{"compound": "Be₂SnSiP₄", "space_group": "I4̄, no. 82", "method": "M06-SX", "calculated lowest direct band-gap energy E_dir [eV]": 1.926}